bare C54-TiSi2(001) vs. a-SiO2 (4.1 OH/nm²), initial uptake of methoxo(methyl)bis(methylcyclopentadienyl)hafnium with no inhibitor, precursor at 10 Pa by transition-state theory on optB88-vdW//r2SCAN+rVV10 (no better than guessing on published processes) (remark: r2SCAN+rVV10 missed its lab check on sticking probabilities; first steps on ideal surfaces, not a film's selectivity; one patch of a glass that a learned potential made; the reference surface relaxed to a lower form; the slab has a lower form; this approach missed its lab check on selectivity; uptake on TiSi2(001) may be too high) => log₁₀ of the uptake-rate ratio of TiSi2(001) to SiO2 at 150 °C 0.0, log₁₀ of the uptake-rate ratio of TiSi2(001) to SiO2 at 250 °C 0.0, log₁₀ of the uptake-rate ratio of TiSi2(001) to SiO2 at 350 °C 0.1